orthorhombic platinum monosilicide (space group Pnma, #62), (010)-oriented surface, t_film = 10.8 Å | AM05 | work function: 4.88 eV [lab value: PtSi (Pnma): work function = 5.4 eV (approximate mid-value of reported values)]
NiPdGe (space group Amm2, #38), (010)-oriented surface, t_film = 5.5 Å | PBE | calculated band gap: 0.00 eV